Calculated properties

Ru(0001), with a full layer of H in fcc hollows, C atom (in C9H24NO3Si, which has no bond to the surface; bonded to 2 H, O and C; 3.9 Å above the adsorbate-free surface's top heavy atom) of reacted (3-aminopropyl)triethoxysilane (turned into C9H24NO3Si (with H from the slab, with no bond to the surface)), coverage 0.63 per nm²
functional: r2SCAN ΔSCF on r2SCAN+rVV10 geometries
remark: not checked against measurements; other products may be lower
initial-state part of the C 1s shift (relative to C bonded to 2 H, O and C in gaseous APTES, after adding the adsorbate-free surface's work function): 1.15 eV

Mo(110), with half a layer of O in threefold hollows (2×1), C atom (bonded to 2 H and 2 C; C-C 1.52 Å) of intact adsorbed BuSH, coverage 0.89 per nm²
functional: r2SCAN ΔSCF on r2SCAN+rVV10 geometries
remark: not checked against measurements; at best metastable, as a reacted form is lower
initial-state part of the C 1s shift (relative to C bonded to 2 H and 2 C in gaseous BuSH, 1.52 and 1.53 Å from its heavy neighbours, after adding the adsorbate-free surface's work function): 0.96 eV